Simulation summary

[PBEsol] hexagonal RbMo3S3 (P6_3/m), (31-40)-oriented surface: surface energy = 0.23 J/m²
[r2SCAN] Cr4Al (I4/m), (121) surface: surface energy = 2.40 J/m²
[r2SCAN+D4] ScGeTe4 (Cmc21), (011) surface: surface energy = 0.26 J/m²
[PBEsol] tetragonal pentavanadium trisilicide, (301)-oriented surface: surface energy = 2.90 J/m²